Simulation summary

| Compound | Space group | System | Functional | Remark | Result |
|---|---|---|---|---|---|
| MnRh$_3$Zr$_4$ | P4/mmm | (1 1 0) surface, 11.4 Å slab | DFT (PBEsol) | - | D(E) averaged from about 0.2 eV below to about 0.2 eV above E$_F$ 0.845 states/eV per atom; spin polarisation in the vicinity of the Fermi level -21.23 %; maximum spin magnetic moment on a single atom 2.348 μ_B |
| HfCoGe | Pnma | (100) surface, 12.8 Å film | DFT (PBEsol) | - | D(E) averaged from about 0.2 eV below to about 0.2 eV above E$_F$ 0.720 states/eV per atom |
| Ni$_5$Pt$_4$ | I4/mmm | (1 0 0) surface, 15.6 Å slab | HSEsol | doubtful: the cells may be in different spin or electronic states, so their differences needn't come from the stated change | D(E) averaged from about 0.2 eV below to about 0.2 eV above E$_F$ 0.248 states/eV per atom; spin polarisation in the vicinity of the Fermi level -9.11 %; maximum spin magnetic moment on a single atom 1.297 μ_B |
| EuGe$_2$Rh$_2$ | I4/mmm | (1 0 0) surface, 8.2 Å slab | DFT (PBEsol) | - | D(E) averaged from about 0.2 eV below to about 0.2 eV above E$_F$ 1.261 states/eV per atom; spin polarisation in the vicinity of the Fermi level 67.58 %; maximum spin magnetic moment on a single atom 6.842 μ_B |
| MoNNb | P4/nmm | (1 0 0) surface, 9.2 Å slab | DFT (PBEsol) | - | D(E) averaged from about 0.2 eV below to about 0.2 eV above E$_F$ 0.575 states/eV per atom |
| InLaPdPt | R3m | (11$\bar{2}$0) surface, 4.6 Å slab | rev-vdW-DF2 | doubtful | D(E) averaged from about 0.2 eV below to about 0.2 eV above E$_F$ 0.422 states/eV per atom |
| Hf3Rh2PdAl3 | P-62m | - | BEEF-vdW | - | D(E) averaged from about 0.2 eV below to about 0.2 eV above E$_F$ 0.471 states/eV per atom |
| FeMnNi$_2$ | R3m | (11$\bar{2}$0) surface, 4.9 Å slab | DFT (PBEsol) | doubtful | D(E) averaged from about 0.2 eV below to about 0.2 eV above E$_F$ 1.317 states/eV per atom; spin polarisation in the vicinity of the Fermi level -30.96 %; maximum spin magnetic moment on a single atom 3.130 μ_B |